| Crystal | Space group | Theory | Result |
|---|---|---|---|
| Ag₅PS₄Cl₂ | Amm2 | r²SCAN | mean on site force constant (Ag) 43 N/m; mean on site force constant (P) 318 N/m; mean on site force constant (S) 144 N/m; mean on site force constant (Cl) 55 N/m |
| Zn₆Ni₇Ge₂ | Fd-3m | r²SCAN | mean on site force constant (Ni) 118 N/m; mean on site force constant (Zn) 134 N/m; mean on site force constant (Ge) 121 N/m |
| La2MnZrS6 | P21/c | r²SCAN | mean on site force constant (La) 104 N/m; mean on site force constant (Mn) 68 N/m; mean on site force constant (Zr) 169 N/m; mean on site force constant (S) 102 N/m |
| fibrous red phosphorus | - | r2SCAN+rVV10 | mean on site force constant (P) 193 N/m |
| FeMg₆O₈ | Fm-3m | r2SCAN+U | mean on site force constant (Mg) 188 N/m; mean on site force constant (Fe) 545 N/m; mean on site force constant (O) 215 N/m |
| CaPdB₂O₆ | R-3 | r²SCAN | mean on site force constant (Ca) 125 N/m; mean on site force constant (Pd) 626 N/m; mean on site force constant (B) 592 N/m; mean on site force constant (O) 344 N/m |
| ordered Ga₀.₂₅Al₀.₇₅P | P-43m | r²SCAN | mean on site force constant (Ga) 164 N/m; mean on site force constant (Al) 182 N/m; mean on site force constant (P) 200 N/m |
| InScSe₂ | R-3m | r2SCAN+rVV10 | mean on site force constant (Sc) 107 N/m; mean on site force constant (In) 21 N/m; mean on site force constant (Se) 84 N/m |